Simulation summary

- HfZrAsP in P6₃mc: r2SCAN nearest-neighbour Hf–P distance 2.56 Å, nearest-neighbour Zr–P distance 2.59 Å, nearest-neighbour Hf–As distance 2.76 Å